1. hexagonal NdPO₄: r2SCAN most intense Raman peak 993 1/cm, percentage of the total Raman spectral area in the strongest line 26, scattering efficiency of the strongest Raman line 42 ×10⁻⁹ per cm per sr, summed Raman efficiency ΣS_i (all peaks) 160 ×10⁻⁹ per cm per sr, average electronic dielectric constant 2.77
2. trigonal ordered MgTe₀.₈S₀.₂ in P3m1, #156: r²SCAN+rVV10 and r²SCAN most intense Raman peak 241 1/cm, percentage of the total Raman spectral area in the strongest line 25, scattering efficiency of the strongest Raman line 63 ×10⁻⁹ per cm per sr, summed Raman efficiency ΣS_i (all peaks) 260 ×10⁻⁹ per cm per sr, average electronic dielectric constant 4.80
3. cubic ordered Mg₀.₇₅Cd₀.₂₅Se in P-43m, #215: r²SCAN+rVV10 and r²SCAN most intense Raman peak 58 1/cm, percentage of the total Raman spectral area in the strongest line 76, scattering efficiency of the strongest Raman line 310 ×10⁻⁹ per cm per sr, summed Raman efficiency ΣS_i (all peaks) 410 ×10⁻⁹ per cm per sr, average electronic dielectric constant 4.69
4. RbMgBO3 in P213: r2SCAN most intense Raman peak 932 1/cm, percentage of the total Raman spectral area in the strongest line 42, scattering efficiency of the strongest Raman line 23 ×10⁻⁹ per cm per sr, summed Raman efficiency ΣS_i (all peaks) 54 ×10⁻⁹ per cm per sr, average electronic dielectric constant 2.47
5. cubic Na₃BiO₃ in I-43m, #217: r2SCAN most intense Raman peak 630 1/cm, percentage of the total Raman spectral area in the strongest line 45, scattering efficiency of the strongest Raman line 300 ×10⁻⁹ per cm per sr, summed Raman efficiency ΣS_i (all peaks) 650 ×10⁻⁹ per cm per sr, average electronic dielectric constant 3.33
6. BaAl2SiS6 in P1: r2SCAN most intense Raman peak 324 1/cm, percentage of the total Raman spectral area in the strongest line 36, scattering efficiency of the strongest Raman line 410 ×10⁻⁹ per cm per sr, summed Raman efficiency ΣS_i (all peaks) 1100 ×10⁻⁹ per cm per sr, average electronic dielectric constant 4.65
7. tetragonal AgCuAl₂Se₄ in I-42m, #121: r2SCAN most intense Raman peak 195 1/cm, percentage of the total Raman spectral area in the strongest line 62, scattering efficiency of the strongest Raman line 2000 ×10⁻⁹ per cm per sr, summed Raman efficiency ΣS_i (all peaks) 3200 ×10⁻⁹ per cm per sr, average electronic dielectric constant 6.61
8. hexagonal LaRh₃B₂ in P6/mmm, #191: r2SCAN most intense Raman peak 483 1/cm
9. monoclinic SrS₃O₉ in P2₁, #4: r2SCAN most intense Raman peak 1152 1/cm, percentage of the total Raman spectral area in the strongest line 14, scattering efficiency of the strongest Raman line 59 ×10⁻⁹ per cm per sr, summed Raman efficiency ΣS_i (all peaks) 410 ×10⁻⁹ per cm per sr, average electronic dielectric constant 2.49
10. tetragonal AgCuCdSiS₄ in I-4, #82: r2SCAN most intense Raman peak 384 1/cm, percentage of the total Raman spectral area in the strongest line 28, scattering efficiency of the strongest Raman line 1300 ×10⁻⁹ per cm per sr, summed Raman efficiency ΣS_i (all peaks) 4600 ×10⁻⁹ per cm per sr, average electronic dielectric constant 6.46
11. CaSiAs2 in I-42d: r2SCAN most intense Raman peak 143 1/cm, percentage of the total Raman spectral area in the strongest line 24, scattering efficiency of the strongest Raman line 1100 ×10⁻⁹ per cm per sr, summed Raman efficiency ΣS_i (all peaks) 4700 ×10⁻⁹ per cm per sr, average electronic dielectric constant 9.46
12. Mg3ZnO4 in Cm: r2SCAN most intense Raman peak 358 1/cm, percentage of the total Raman spectral area in the strongest line 15, scattering efficiency of the strongest Raman line 6.8 ×10⁻⁹ per cm per sr, summed Raman efficiency ΣS_i (all peaks) 44 ×10⁻⁹ per cm per sr, average electronic dielectric constant 3.09